We ran r2SCAN+rVV10 on rev-vdW-DF2 geometries on an ordered monolayer of the sulfonic acid C18H38O3S (R-SO3H → RSO3* + ½ H2, R = octadecyl) on clean copper (100) surface (5.26 molecules per nm², 2 per cell) (remark: not checked against measurements) and found that its ΔE$_{rxn}$ per molecule (vs uncoated surface + gas, negative if favourable) is -3.13 eV and its bare-substrate work function is 4.66 eV.